Simulation summary

compound  symmetry  case  theory  remark  result  experiment
BaAu3Si  I4mm  -  optB88-vdW  -  computed bandgap energy 0.0 eV  -
ordered Mg0.5Zn0.5O  P4/nmm  -3% biaxial strain in the (001) plane  hybrid DFT (HSE06)  -  computed bandgap energy 3.7 eV  Mg0.5Zn0.5O (alloy): band gap 4.5 eV (film, metastable solid solution)
Ta2Ti3Ni  R-3m  -  DFT (PBEsol)  -  lowest zone-center optical phonon frequency (negative if imaginary) -86.73 cm^-1  -
LiAgAl2Te3Se  Cm  -  PET-OMat-S (machine-learned potential)  -  atomic volume 29 A^3/atom  -
BaGe2Sn3  P6/mmm  -  TM  doubtful: it includes the strain energy of another functional's geometry  formation energy from the elements -0.3 eV atom⁻¹  -
YSc2InN4  P-42m  -  DFT (r2SCAN)  -  average ε∞ 6.201; direction-averaged n(0) 2.490; birefringence n∥ − n⊥ relative to the optic axis 0.017  -
Mn3FeNi2  P4/mmm  -1.5% biaxial strain in the (110) plane  vdW-DF-cx  doubtful: the cells may be in different spin or electronic states, so their differences needn't come from the stated change  DOS near EF (about ±0.2 eV) 0.901 states/eV per atom; spin polarization near the Fermi level 18.28 %; largest atomic spin magnetic moment 3.350 μB  -
BeInAlSe4  I-4  -  MACE-MPA-0 (machine-learned potential)  -  formation energy from the elements -0.7 eV atom⁻¹  -